Calculated properties

Al3Au2PtZr2Hf (Amm2, No. 38), In-for-Au substitution, 1 in every 8 substituted / GGA-PBEsol / energy of substitution: 1.22 eV
Sn3Pb3S4Se2 (P-1, No. 2), Al-for-Sn substitution (next to 3 S and 3 Se), 1 in every 9 substituted / rSCAN (remark: doubtful: it includes the strain energy of another functional's geometry) / energy of substitution: -0.41 eV
La2Zn4Al3Si (C222), Mg substituting for Zn (site 2 of 3), 1 in 12 / HSE / energy of substitution: 0.55 eV
cinnabar-type mercury(II) selenide (P3_221, No. 154), Ge-for-Hg substitution, 1 in every 12 substituted / mBEEF (remark: doubtful: it includes the strain energy of another functional's geometry) / energy of substitution: 0.85 eV
1T-niobium(IV) sulfide, Ni-for-Nb substitution, 1 in every 9 substituted / r2SCAN+rVV10 / energy of substitution: 3.00 eV
Al4Au2YSi (P4/nmm, No. 129), In-for-Au substitution (5-fold site), 1 in every 8 substituted / GGA-PBEsol / energy of substitution: 2.56 eV
L12 InAg3, Sr-for-Ag substitution, 1 in every 24 substituted / r²SCAN (remark: doubtful) / energy of substitution: 0.14 eV
Zn7Pd (Fm-3m, No. 225), Li-for-Pd substitution, 1 in every 4 substituted / HSE (remark: doubtful) / energy of substitution: 1.23 eV
Al6WTi (C2/m, No. 12), Zr-for-Ti substitution, 1 in every 6 substituted / vdW-DF-cx (remark: doubtful: it includes the strain energy of another functional's geometry) / energy of substitution: -0.09 eV
AlCuPt2 (P4/mmm, No. 123), Li-for-Pt substitution, 1 in every 16 substituted / HSE / energy of substitution: 0.81 eV
Ta6MoC7 (C2/m), V substituting for Ta (site 1 of 3), 1 in 18 / GGA-PBEsol / energy of substitution: 0.49 eV
La2PdZnAs2O2 (P-4m2), Sn substituting for As, 1 in 8 / r2SCAN+rVV10+SOC / energy of substitution: 0.59 eV
zinc telluride, Mn-for-Zn substitution, 1 in every 16 substituted / r2SCAN+rVV10 / energy of substitution: 0.01 eV
γ-GaSe (R3m), Ca substituting for Ga (site 1 of 2), 1 in 14 / rVV10 / energy of substitution: -1.09 eV
KInH (R-3m), Sr substituting for K, 1 in 8 / HSE (remark: doubtful: it includes the strain energy of another functional's geometry) / energy of substitution: 0.19 eV
PtLa8Ge5 (I-4, No. 82), Al-for-Ge substitution (site 2 of 2), 1 in every 10 substituted / HSE (remark: doubtful: it includes the strain energy of another functional's geometry) / energy of substitution: 1.85 eV
Ga3Zn4Ca2Si (P-4m2, No. 115), Al-for-Zn substitution (site 3 of 3), 1 in every 12 substituted / HSE / energy of substitution: -0.01 eV
Ga5In2P6As (P1, No. 1), Sn-for-In substitution (next to 2 As and 2 P), 1 in every 4 substituted / r2SCAN+rVV10 (remark: doubtful) / energy of substitution: 1.46 eV
Al4InP3Sb2 (Cm, No. 8), As-for-P substitution (site 3 of 3), 1 in every 9 substituted / GGA-PBEsol / energy of substitution: 0.19 eV
Hf5Ge3 (P6_3/mcm, No. 193), La-for-Hf substitution (8-fold site), 1 in every 20 substituted / LDA (remark: doubtful: it includes the strain energy of another functional's geometry) / energy of substitution: 2.21 eV
In4HgSeTe2 (P2/m), Ga substituting for Hg, 1 in 4 / GGA-PBEsol / energy of substitution: 0.21 eV
skippenite (Bi2Se2Te) (R-3m), Ta substituting for Bi, 1 in 14 / HSE (remark: doubtful: it includes the strain energy of another functional's geometry) / energy of substitution: 0.35 eV
iron(II) diphosphate (C2/m, No. 12), Sb-for-P substitution, 1 in every 6 substituted / HSE (remark: doubtful: it includes the strain energy of another functional's geometry) / energy of substitution: 5.99 eV
CaNb6Sn6 (P6/mmm), Ga substituting for Sn (site 1 of 3), 1 in 12 / r²SCAN / energy of substitution: 0.38 eV